First-principles data

Hf2Si2TeS in P4mm; PET-OMat-S (machine-learned potential); ΔH_mix relative to HfSiS (P4/nmm) and HfSiTe (P4/nmm): 37.20 meV atom⁻¹